| compound | case | theory | remark | vertical emission energy if radiative (hole capture at charge -2) [eV] | vertical photoionization energy (hole release from charge -1) [eV] |
|---|---|---|---|---|---|
| baddeleyite-type HfO2 | substitutional iron on the hafnium site, total spin moment of 5 μB in the -1 charge state and 4 μB in the -2 charge state | DD-r²SCAN | the host also self-traps holes; such values missed their lab check | 3.13 | 5.10 |